O vacancy near the (11-20)-oriented 4H-SiC/SiO2 interface, 1.2 Å into the amorphous SiO2 from interface 1, total charge 0, reaction: Si-Si + H2 → Si-H + H-Si by RPBE (remark: one path at one site in one model; not checked against measurements) → energy of the initial state relative to the neutral site alone and H2 in the gas 0.21 eV, energy of the transition state relative to the neutral site alone and H2 in the gas 1.73 eV, energy of the final state relative to the neutral site alone and H2 in the gas -0.37 eV
a regular Si-O bond near the interface of HfO2/SiO2 on Si0.75Ge0.25(001) strained to Si, 1.7 Å into the amorphous SiO2 from interface 1, the upper (001) face of Si0.75Ge0.25 against SiO2, total charge 0, reaction: among the atoms of Si-O + H2, a step that breaks Hf-H and H-H and forms O-H and Si-H by r2SCAN+rVV10 (remark: one path at one site in one model; not checked against measurements) → energy of the initial state relative to the neutral site alone and H2 in the gas -0.35 eV, energy of the final state relative to the neutral site alone and H2 in the gas 1.66 eV
O vacancy near the a-HfO2/monolayer-WSe2 interface, 6.3 Å into the amorphous HfO2 from interface 1, total charge 0, reaction: among the atoms of the O vacancy + H2, a step that breaks Hf-O, Hf-O, Hf-O and Hf-H and forms Hf-H and Hf-O by HSE06+D3(BJ) (remark: one path at one site in one model; the start differs between HSE06 and r2SCAN; not checked against measurements) → energy of the initial state relative to the neutral site alone and H2 in the gas -1.31 eV
missing O atom near the interface of amorphous ZrO2 with amorphous Al2O3, 5.4 Å into the amorphous ZrO2 from interface 1, total charge 0, reaction: the O vacancy + H2 → 2 H on its cations by r²SCAN (remark: one path at one site in one model; the start was held apart, and is no minimum; the H2 is bound to the site; not checked against measurements) → energy of the initial state relative to the neutral site alone and H2 in the gas 0.07 eV